crystal  space group  method  remark  result  measured
tetragonal Ba2AgSbO6  I4/m, no. 87  r2SCAN  -  electronic contribution to the dielectric constant 7.41; ε_ionic 12.0; RI 2.72; birefringence magnitude 0.637; reflectance in the transparent region below the gap 0.214; electronic contribution to the polarizability 23.7 Å³ per formula unit  -
triclinic C9H7BrCuN3O2  P-1, no. 2  HSE06  -  electronic contribution to the dielectric constant 3.34; RI 1.83; birefringence magnitude 0.463; reflectance in the transparent region below the gap 0.085; electronic contribution to the polarizability 24.4 Å³ per formula unit  -
monoclinic Hf3O3N2  Cm, no. 8  r2SCAN  -  electronic contribution to the dielectric constant 5.02; ε_ionic 11.5; RI 2.24; birefringence magnitude 0.062; reflectance in the transparent region below the gap 0.147; electronic contribution to the polarizability 15.3 Å³ per formula unit  -
orthorhombic CsFeCl4  Pnma, no. 62  HSE06  -  electronic contribution to the dielectric constant 2.76; RI 1.66; birefringence magnitude 0.004; reflectance in the transparent region below the gap 0.062; electronic contribution to the polarizability 16.7 Å³ per formula unit  -
orthorhombic SrAg2GeS4  I222, no. 23  HSE06  -  electronic contribution to the dielectric constant 5.67; RI 2.38; birefringence magnitude 0.214; reflectance in the transparent region below the gap 0.167; electronic contribution to the polarizability 26.3 Å³ per formula unit  -
monoclinic Ba2InIrO6  C2/m, no. 12  PBEsol+U  has imaginary modes  electronic contribution to the dielectric constant 9.90; RI 3.15; birefringence magnitude 0.660; reflectance in the transparent region below the gap 0.268; electronic contribution to the polarizability 25.4 Å³ per formula unit; highest longitudinal-optic (LO) polar mode frequency 694 cm^-1  -
monoclinic Li2In2SiS6  Cc, no. 9  HSE06  -  electronic contribution to the dielectric constant 4.57; RI 2.14; birefringence magnitude 0.144; reflectance in the transparent region below the gap 0.131; electronic contribution to the polarizability 31.9 Å³ per formula unit  -
monoclinic Na3Mn(CO3)(PO4)  P21/m, no. 11  HSE06  -  electronic contribution to the dielectric constant 2.43; RI 1.56; birefringence magnitude 0.057; reflectance in the transparent region below the gap 0.048; electronic contribution to the polarizability 11.9 Å³ per formula unit  refractive index = 1.563 (sidorenkite, at 589 nm)
tetragonal BaSr11Al4O16F4  P422, no. 89  HSE06  -  electronic contribution to the dielectric constant 3.12; RI 1.77; birefringence magnitude 0.009; reflectance in the transparent region below the gap 0.077; electronic contribution to the polarizability 51.0 Å³ per formula unit  -
trigonal Li3CeBi2  P-3m1, no. 164  r2SCAN and HSE06  -  electronic contribution to the dielectric constant 14.2; ε_ionic 12.1; RI 3.77; birefringence magnitude 0.019; reflectance in the transparent region below the gap 0.338; electronic contribution to the polarizability 28.3 Å³ per formula unit  -
Ga2TiF8  C2/m  HSE06  -  electronic contribution to the dielectric constant 2.76; RI 1.66; birefringence magnitude 0.143; reflectance in the transparent region below the gap 0.062; electronic contribution to the polarizability 12.9 Å³ per formula unit  -
monoclinic YTiBO5  C2/c, no. 15  r2SCAN  has imaginary modes  electronic contribution to the dielectric constant 4.77; RI 2.18; birefringence magnitude 0.080; reflectance in the transparent region below the gap 0.138; electronic contribution to the polarizability 10.9 Å³ per formula unit; highest longitudinal-optic (LO) polar mode frequency 1009 cm^-1  -